Calculated properties

Formula & Space group & Case & Method & Remark & Result \\
\hline
Sn2PbBaF8 & Imm2, #44 & - & r2SCAN meta-GGA & - & reciprocal of the direction-averaged inverse hole effective mass 2.172 m_e; GH 13.06 GPa; E_VRH 35.11 GPa; Γ-point frequency of the computational cell's topmost phonon branch 374.8 cm-1; Hill-averaged Poisson ratio 0.345; longitudinal sound velocity vl (polycrystalline) 3.157 km s⁻¹ \\
Zn2BeHgS2Se2 & P2, #3 & - & r2SCAN meta-GGA & - & reciprocal of the direction-averaged inverse hole effective mass 0.326 m_e; Γ-point frequency of the computational cell's topmost phonon branch 459.2 cm-1; formation energy referenced to the Cmm2 phases of HgZn3S2Se2 and HgBe3S2Se2 0.143 meV per atom \\
In4P3As & P3m1 & - & r2SCAN+D3(BJ) & - & reciprocal of the direction-averaged inverse hole effective mass 0.160 m_e \\
AlCdIrTi & F-43m, #216 & - & DFT (PBEsol) & - & reciprocal of the direction-averaged inverse hole effective mass 0.738 m_e; GH 31.97 GPa; E_VRH 90.29 GPa; C11 178.3 GPa; C12 167.2 GPa \\
ZrBi2SrO6 & R3, #146 & - & r2SCAN+D3(BJ)-ATM & - & reciprocal of the direction-averaged inverse hole effective mass 3.387 m_e \\
CdSn2O2Cl2 & C2/m, #12 & - & rVV10 & doubtful & reciprocal of the direction-averaged inverse hole effective mass 1.524 m_e \\
SrCu2SiSe2Te2 & C2 & - & r2SCAN+rVV10 & - & reciprocal of the direction-averaged inverse hole effective mass 1.154 m_e \\
ordered Hg0.5Zn0.5S0.75Se0.25 & P3m1, #156 & - & r2SCAN meta-GGA & doubtful: the gap is so narrow that the bands may be inverted & reciprocal of the direction-averaged inverse hole effective mass 0.151 m_e \\
Zr2TiS3H3Br3 & Cm & - & rSCAN & - & reciprocal of the direction-averaged inverse hole effective mass 0.982 m_e \\
BaCu2SiS4 & I-42m & - & mBJ & - & reciprocal of the direction-averaged inverse hole effective mass 1.012 m_e \\
ordered GaP0.8As0.2 & Imm2, #44 & - & DFT (PBEsol) & - & reciprocal of the direction-averaged inverse hole effective mass 0.206 m_e; GH 51.17 GPa; E_VRH 126.9 GPa; Hill-averaged Poisson ratio 0.240; Vickers hardness HV from an empirical formula 7.726 GPa \\
Fr2S3 & Cmc21, #36 & - & r2SCAN+D3(BJ)-ATM+SOC & - & reciprocal of the direction-averaged inverse hole effective mass 3.218 m_e \\
VZnAgS4 & I-4, #82 & - & PBEsol+U & - & reciprocal of the direction-averaged inverse hole effective mass 1.110 m_e \\
ordered Al0.5Ga0.5OCl & Pmm2, #25 & - & DFT-LDA & - & reciprocal of the direction-averaged inverse hole effective mass 1.978 m_e; GH 38.50 GPa; E_VRH 94.42 GPa; Hill-averaged Poisson ratio 0.226 \\
NaIrTe2 & P-3m1 & - & PBEsol+SOC & - & reciprocal of the direction-averaged inverse hole effective mass 0.683 m_e \\
ordered KNa0.75Li0.25S0.5Se0.5 & Fmm2, #42 & - & DFT (PBEsol) & doubtful & reciprocal of the direction-averaged inverse hole effective mass 1.339 m_e \\
InRb5C2O6F2 & Pm, #6 & - & DFT (PBEsol) & doubtful & reciprocal of the direction-averaged inverse hole effective mass 1.916 m_e \\
B2NP & P-4m2, #115 & +2.4% biaxial strain in the (001) plane, other dimensions held & GFN1-xTB (tight binding) & - & reciprocal of the direction-averaged inverse hole effective mass 0.413 m_e; strain energy Es 16.88 meV per atom; mean in-plane stress (negative in compression) 12.04 GPa \\
CdPb6Se7 & I4/mmm, #139 & - & r2SCAN+rVV10 & - & reciprocal of the direction-averaged inverse hole effective mass 0.199 m_e \\
V2LuYO8 & I-4m2, #119 & - & DFT (PBEsol) & doubtful & reciprocal of the direction-averaged inverse hole effective mass 5.007 m_e \\
TaK2RbSe4 & I-42m, #121 & - & DFT (PBEsol) & - & reciprocal of the direction-averaged inverse hole effective mass 1.247 m_e; Γ-point frequency of the computational cell's topmost phonon branch 271.9 cm-1 \\
Cd2Ca2AsS2Cl & Imm2, #44 & - & r2SCAN meta-GGA & doubtful & reciprocal of the direction-averaged inverse hole effective mass 1.089 m_e \\
Cs4OBrI & I4mm, #107 & - & DFT (PBEsol) & doubtful & reciprocal of the direction-averaged inverse hole effective mass 0.989 m_e \\
CsRbAu2Br2F4 & Cm & - & r2SCAN meta-GGA & doubtful: it relaxed to a cell whose proportions differ from the given one's by over 8% & reciprocal of the direction-averaged inverse hole effective mass 2.434 m_e; GH 3.76 GPa; E_VRH 10.08 GPa; Hill-averaged Poisson ratio 0.342; longitudinal sound velocity vl (polycrystalline) 1.740 km s⁻¹ \\
AuAsO4 & I-4, #82 & - & r2SCAN meta-GGA & doubtful & reciprocal of the direction-averaged inverse hole effective mass 3.621 m_e \\
ordered Mg0.2Cd0.8Te0.4S0.6 & Cm, #8 & - & r2SCAN+D3(BJ) & - & reciprocal of the direction-averaged inverse hole effective mass 0.383 m_e \\
AlMg2LiSe4 & I-4, #82 & - & DFT (PBEsol) & doubtful & reciprocal of the direction-averaged inverse hole effective mass 0.583 m_e \\
Mg2BeO3 & Imm2, #44 & - & HSE06 hybrid DFT & doubtful & reciprocal of the direction-averaged inverse hole effective mass 1.123 m_e \\
HgCs2IBr3 & Immm, #71 & - & mBEEF & - & reciprocal of the direction-averaged inverse hole effective mass 0.470 m_e \\
ordered K0.5Li0.5CuBr2 & I222, #23 & - & optB88-vdW & - & reciprocal of the direction-averaged inverse hole effective mass 1.033 m_e \\
Mn3MgSeTe3 & C2, #5 & - & DFT (PBEsol) & doubtful & reciprocal of the direction-averaged inverse hole effective mass 1.440 m_e \\
CuCaTeF & P4/nmm, #129 & - & LAK & - & reciprocal of the direction-averaged inverse hole effective mass 0.576 m_e \\